r2SCAN+SOC + Boltzmann transport with a constant mean free path predicts that hexagonal Mo1 P1 Zr1 [P$\bar{6}$2m] (r2SCAN-optimized geometry) (remark: the same calculation in r2SCAN missed its lab check; the mean Hall coefficient's sign depends on the scattering that is assumed; so anisotropic that a polycrystal's value can lie far from the mean) has a 295 K ordinary Hall coeff. (low field, B along a, − for electrons, + for holes) of 5.33 ×10⁻¹⁰ m³/C, a low-field ordinary R$_{H}$ (295 K, H ∥ c) of -4.21 ×10⁻¹⁰ m³/C and an orientation-averaged normal Hall coefficient at 295 K (low field, negative for n-type conduction) of 2.15 ×10⁻¹⁰ m³/C. binary-encounter-Bethe (BEB) theory on Hartree-Fock orbitals with an ωB97M-V threshold gives gaseous Ir(OAc) (name: (acetato)iridium) (remark: not checked against measurements; its ionization threshold is unsure; Hartree-Fock's electronic state may differ from DFT's; a ground state's spin is unsure) a k$_{iz}$ (Maxwellian, T$_{e}$ = 2 eV) of 4.4e-16 m³/s, a k$_{iz}$ (Maxwellian, T$_{e}$ = 3 eV) of 3.1e-15 m³/s, a k$_{iz}$ (Maxwellian, T$_{e}$ = 5 eV) of 1.9e-14 m³/s and a k$_{iz}$ (Maxwellian, T$_{e}$ = 10 eV) of 9.2e-14 m³/s. r2SCAN + T-matrix and Boltzmann transport gives interstitial H in 4H-SiC [P63mc] (4H polytype, charge -1, no free-carrier scattering, 1e20 defects/cm³, averaged over directions) (remark: this method missed its lab check on dopants that give free carriers; the defect's scattering is probably a little low) a lattice thermal conductivity at 300 K with defect scattering from force-constant changes only (defect mass neglected) of 272 W m-1 K-1. detailed balance with unit sticking on rev-vdW-DF2 predicts that AlBrCl$_{2}$ adsorbed on the Al-terminated Al$_{3}$Ti(110) surface (remark: this method missed its lab check on binding energies) has a log10(k$_{des}$/s⁻¹) at 200 °C of -4.7, a log10(k$_{des}$/s⁻¹) at 300 °C of -1.0 and a log10(k$_{des}$/s⁻¹) at 400 °C of 1.6. r2SCAN with semicore states predicts that an O atom (bonded to 2 Ga at 1.77 to 1.78 Å) in a-In–Ga–Zn–O with cation ratio In:Ga:Zn = 2:3:1 (sample 1, generated by quenching, no defect introduced) (remark: such values missed their lab check; a learned potential made the glass) has a ¹⁷O QCC (C_Q) of -5.12 MHz. vdW-DF2 gives aniline adsorbed on TiN(111), with a full layer of O in the places of the next N (coverage 1.08 per nm², intact) (remark: an idealized termination; a bond of the surface opens) a shortest adsorbate–surface C–Ti distance of 2.48 angstrom. transition-state theory on RPBE//r2SCAN+rVV10 predicts that the etch step CF4(g) → CF3 (on 1 Si) + F (on 1 Si) (CF4 breaking its C-F bond) on bare Si(100), with buckled dimers (p(2×2)) (1.18 nm² cell) (remark: not checked against measurements; a lower path may exist) has a log10 of the rate of passing over the activation barrier in s⁻¹ per available site, gas reactant at 1 Torr, 25 °C of -20.6, a log10 of the rate of passing over the activation barrier in s⁻¹ per available site, gas reactant at 1 Torr, 250 °C of -10.4 and a log10 of the rate of passing over the activation barrier in s⁻¹ per available site, gas reactant at 1 Torr, 600 °C of -4.8. rev-vdW-DF2 gives H2 adsorbed on Ir(111) precovered with 3.1 acac per nm² (1.61 nm² cell, acac: acetylacetonate) (remark: an adsorbed state may be short-lived; only a state on top of the layer, and a chemisorbed one may have been missed; it may split as it lands; the layer has a lower arrangement that the search missed; the search may have missed a lower arrangement of the layer) a total net Bader charge summed over the adsorbate atoms of 0.00 e, a work function shift upon adsorption of 0.02 eV and a largest harmonic frequency of the adsorbed species of 4277 cm^-1. detailed balance with unit sticking on rev-vdW-DF2 predicts that H2O adsorbed on Pt(111) (remark: this method missed its lab check on binding energies) has a log10(k$_{des}$/s⁻¹) at 200 °C of 11.0, a log10(k$_{des}$/s⁻¹) at 300 °C of 11.5 and a log10(k$_{des}$/s⁻¹) at 400 °C of 11.9. B2GP-PLYP-D3(BJ)//ωB97X-D3(BJ) gives the reaction GeCl$_{2}$(C$_{2}$H$_{4}$)(g) + e⁻ → GeCl$_{2}$⁻(g) + C$_{2}$H$_{4}$⁺(g) + e⁻ (remark: not checked against measurements) a thermochemical reaction threshold ΔE(0 K) of 9.14 eV. HSE06 on r2SCAN+rVV10 geometries predicts that Pbca ZrO$_{2}$ with 6.25% Ge cation-site substitution and 3.12% uncompensated O-site vacancies (zero external stress, random alloy modelled by one Zr$_{30}$Ge$_{2}$O$_{62}$ SQS) (remark: not checked against measurements) has an E − E_Pca2_1 of 1.7 meV per formula unit. r2SCAN on r2SCAN+rVV10 geometries predicts that a free-standing (-111) film of 6 cation layers cut from monoclinic (P21/c) HfO2 (bare, doped with 2 Lu for Hf and 1 O vacancy per 44 Å² cell, dopants in the second cation layer) (remark: the same calculation in r2SCAN+rVV10 missed its lab check) has a segregation energy from the film's middle (negative if favorable) of -0.152 eV per Lu. ωB97M-V/SMD//B3LYP-D4 with 12 explicit outer waters gives the aqueous species Cu(CH$_{4}$N$_{2}$O)(H$_{2}$O)$_{2}$⁺ (T-shaped, singlet, ligand bound by 1 carbonyl O; ligand, in any protonation state: urea) a summed IAO partial charge of the outer waters of 0.26 e. r2SCAN+rVV10 gives a single He atom on freestanding graphene with one N-substituted nanopore (six-carbon ring removed, all 6 rim C atoms replaced) (physisorbed) a distance to the membrane center plane of 1.90 angstrom, a lateral distance d$_{lat}$ to the centre of the defect of 0.02 angstrom, a q$_{Bader}$(He) of -0.01 e, a nearest-neighbour He(guest)–N(sheet) separation of 3.40 angstrom, a largest sheet-atom displacement of 0.00 angstrom and a magnetic moment from the integrated net spin density of 0.00 μB. r²SCAN predicts that an O atom (bonded to 1 Ga and 2 Zn; 2.55 Å from the defect) at interstitial H (charge -1; as H on metal; nearest metals Zn at 1.7 Å, Zn at 1.7 Å, Zn at 2.6 Å, Zn at 2.8 Å and Zn at 3.3 Å) in InGaZnO$_{4}$ (amorphous) (remark: such values missed their lab check; a learned potential made the glass; usually not the lowest form at this charge; includes a lasting rearrangement of the glass) has a ¹⁷O QCC (C_Q) of 5.87 MHz and an electric field gradient asymmetry parameter of 0.62. harmonic transition-state theory on rev-vdW-DF2 gives the reaction of Al(CH₃CH(CH₂)CH₃)2* with RuCl₄* to form Al(CH₃CH(CH₂)CH₃)2Cl* and RuCl₃* on Al-terminated RuAl(100) (remark: this method missed its lab check on barriers; a bond is so stretched that an adsorbate may be little more than its pieces; the barrier may be too low, as DFT didn't follow the whole path) a log10 of the reverse rate constant in s⁻¹ at 300 °C, per site at unit coverages of 3.9. HSE06 on r2SCAN geometries predicts that an O atom (bonded to 4 In; 2.61 Å from the defect) at an O vacancy holding two H (charge 0; as two H on metals; the missing O was bonded to 3 In and 1 Zn; nearest metals In at 2.1 Å, In at 2.2 Å, Zn at 2.3 Å, In at 3.1 Å and In at 3.2 Å) in a-In–Ga–Zn–O with cation ratio In:Ga:Zn = 10:1:1 (remark: such values missed their lab check; a learned potential made the glass) has a ¹⁷O QCC (C_Q) of -3.10 MHz. transition-state theory on rev-vdW-DF2//r2SCAN+rVV10 predicts that the reaction Hf(NMe2)4 → HfC8H24N4(H2)* (in which the surface's O-H bond parts, with what it took from the surface in brackets; Hf(NMe2)4 = tetrakis(dimethylamido)hafnium) at a full inhibitor layer of (dimethylamino)trimethylsilane (bound by SiMe3(NMe2) + H* → SiC3H9* + C2H7N; 2.7 per nm²), less one molecule per cell, on a-WO$_{3}$ surface (4.1 OH nm⁻²) representing the native oxide of tungsten (A = 1.46 nm², P = 10 Pa) (remark: not checked against measurements; an unconfirmed saddle; one patch of a glass that a learned potential made; the product can fall back, so it assumes a further step that takes 1 s; with estimated vibrations) has a log10 of the site-normalized net reaction rate in s⁻¹ at 150 °C, with competing channels neglected of -18.4, a log10 of the site-normalized net reaction rate in s⁻¹ at 250 °C, with competing channels neglected of -18.5 and a log10 of the site-normalized net reaction rate in s⁻¹ at 350 °C, with competing channels neglected of -18.5. r2SCAN+rVV10 predicts that a slab model of the orthorhombic Pca21 Hf$_{0.5}$Zr$_{0.5}$O$_{2}$ (110) surface (free-standing, 8 cation layers) (alternating hafnium and zirconium planes, polar along c, 2 by 1 cell, both faces bare) (remark: not checked against measurements) has a longitudinal surface stress along the 10.12 Å edge of the surface cell (negative if compressive) of -2.60 N/m, a surface stress τ transverse to the 10.12 Å unit-cell edge (τ > 0 tensile) of 0.74 N/m and an absolute value of the shear surface stress τ$_{xy}$ with x parallel to the 10.12 Å lattice vector of 0.02 N/m. RPBE//rev-vdW-DF2 predicts that N(CH3)3 adsorbed on Mo(110) (remark: the same calculation in rev-vdW-DF2 missed its lab check) has a binding energy to the surface (negative if bound) of -0.13 eV and an E$_{form}$ (ref. CH$_{4}$(g), NH$_{3}$(g), H$_{2}$(g)) of 3.04 eV. RPBE//rev-vdW-DF2 gives C$_{2}$H$_{5}$(ads) → CH$_{3}$CH(ads) + H(ads) on Si-terminated IrSi(011) (axes b < a < c) (remark: not checked against measurements) an energy change of the surface reaction, each species adsorbed on its own of 0.74 eV. r²SCAN gives an added Mg atom in a-MgSiO$_{3}$ (defect charge 0, energetically preferred site of each cell, arithmetic mean over cells) (remark: a learned potential made the glass) a q$_{Bader}$(Mg) of 1.75 e and a spin moment of the whole cell (N↑ − N↓) of 0 μB. LAK on r2SCAN geometries gives an O atom (bonded to 1 In, 1 Ga and 1 Zn; 3.11 Å from the defect) at an O vacancy holding two H (charge +2; as one H on metal and a hydroxyl; the missing O was bonded to 1 In, 1 Ga and 2 Zn; nearest metals In at 2.0 Å, Zn at 2.2 Å, Zn at 2.4 Å, Ga at 2.6 Å and Zn at 3.5 Å) in a-In–Ga–Zn–O with cation ratio In:Ga:Zn = 1:1:2 (remark: such values missed their lab check; a learned potential made the glass; includes a lasting rearrangement of the glass) a ¹⁷O QCC (C_Q) of 4.07 MHz. transition-state theory on rev-vdW-DF2//r2SCAN+rVV10 predicts that benzaldehyde adsorbed on bare Ru(0001) (1.01 nm² cell) (remark: this method missed its lab check on desorption) has an Arrhenius activation energy of molecular desorption at 250 °C of 3.35 eV, a log10 of the rate constant for non-dissociative desorption in s⁻¹ at 150 °C of -20.2, a log10 of the rate constant for non-dissociative desorption in s⁻¹ at 250 °C of -12.6, a log10 of the rate constant for non-dissociative desorption in s⁻¹ at 350 °C of -7.4 and a log10 of the rate constant for non-dissociative desorption in s⁻¹ at 450 °C of -3.7. LAK on r2SCAN geometries gives an O atom (bonded to 3 In; 3.11 Å from the defect) at an O vacancy holding two H (charge 0; as two H on metals; the missing O was bonded to 4 In and 1 Zn; nearest metals Zn at 1.7 Å, In at 2.4 Å, In at 2.6 Å, In at 2.7 Å and In at 2.7 Å) in amorphous oxide of In and Zn in the atomic ratio 5:1 (remark: such values missed their lab check; a learned potential made the glass) a ¹⁷O QCC (C_Q) of 5.40 MHz. r²SCAN predicts that tetragonal Ge2 Rh2 Y1 [I4/mmm] (r2SCAN-optimized geometry) has a ρ₀λ product along a (constant mean free path approximation) of 20.5 ×10⁻¹⁶ Ω m², a product of bulk resistivity and electron mean free path for current along c, with constant mean free path of 11.6 ×10⁻¹⁶ Ω m² and a ρ$_{0λ}$ from the directionally averaged conductivity in the constant-mean-free-path approximation of 16.3 ×10⁻¹⁶ Ω m². LC-ωPBE-D3(BJ)/SMD//B3LYP-D4 gives the aqueous-phase oxidation of Ge(SiH$_{3}$)$_{3}$-SiH$_{3}$ (a model cluster for SiGe) with H$_{2}$O$_{2}$ at the Ge-Si bond (3 additional explicit water molecules, 1 M etchant, single-step oxidation) (remark: this method missed its lab check; ωB97M-V's barriers for Ge and SiGe are far above those from measured etch rates) a Gibbs free energy barrier at 25 °C (largest rise from the reactants or any preceding minimum) of 141.0 kJ/mol and a lg(k/s⁻¹) per bond from Eyring theory at 25 °C and c(etchant) = 1 mol/L of -11.9. HSE06-D3(BJ)//r2SCAN+rVV10 predicts that the reaction AsH3(g) → AsH2* + H* (dissociative adsorption) at the two atoms of one dimer (bare Ge and bare Ge) on clean Si(001)-(2×1) surface (A = 2.36 nm² per surface cell) (remark: r2SCAN+rVV10 missed its lab check on barriers; the adsorbed state is at another site) has a transition-state energy relative to the adsorbed state of 0.93 eV. one-shot HSE06 on r2SCAN+rVV10 orbitals and geometries predicts that a slab model of the orthorhombic Pca21 ZrO$_{2}$ (101) surface (free-standing, 4 cation layers) (spontaneous polarization along c, (1×2) supercell, 1 O²⁻/74 Å² shifted from the − face to the + face) (remark: not checked against measurements; it may have no barrier to the lower form; only metastable) has a surface formation energy (mean of both faces) of 1.59 J/m^2, an E$_{rel}$ (reference: bulk monoclinic P21/c) of 979.9 meV per cation, a per-pair energy of adding charges to the surfaces of the bare film (negative means energetically favourable) of -0.321 eV and a change in ionization potential relative to the bare film (from the bulk VBM, averaged over both surfaces) of 0.53 eV. r2SCAN+rVV10 gives a free-standing (101) slab of tetragonal (P42/nmc) HfO$_{2}$ with 8 cation layers (both surfaces with 4 × (2 F in place of one O) per 45 Å² cell each, indexed to a 3.6 Å × 3.6 Å × 5.2 Å cell) (remark: not checked against measurements; it may have no barrier to the lower form; only metastable) a longitudinal surface stress along the 7.13 Å edge of the surface cell (negative if compressive) of -0.37 N/m, a surface stress τ transverse to the 7.13 Å unit-cell edge (τ > 0 tensile) of 1.79 N/m and an absolute value of the shear surface stress τ$_{xy}$ with x parallel to the 7.13 Å lattice vector of 0.70 N/m. RPBE on r2SCAN geometries predicts that one impact of a neutral 5 eV F atom on rearranged form of amorphous SiO2 with F (incident along the normal, aimed at a point 0.1 Å from the highest Si atom, on a line that passes 0.89 Å from F 0.8 Å above the top and 0.10 Å from Si 0.4 Å below the top, slab at 0 K) (remark: not checked against measurements; one trajectory, not a mean; a learned potential made the glass) has a lasting energy change (of the relaxed slab holding the F and whatever left it, at rest, over the untouched slab and the free projectile) of -1.28 eV. ωB97M-V/SMD//B3LYP-D4 predicts that the aqueous cleavage of the Si-O bond of Si(OSiH3)2F-OSiH3 (a cluster model of SiO2) by F⁻ (3 further explicit waters, etchant at 1 mol/L, associative path) (remark: this method missed its lab check) has an IM3 adduct electronic energy (vs. free reactants) of -37.5 kJ/mol, an electronic energy of TS4 (Si–O bond cleavage) relative to the separated reactants of -35.1 kJ/mol and an electronic energy of the post-reactive complex measured from the reactants at infinite separation of -72.8 kJ/mol.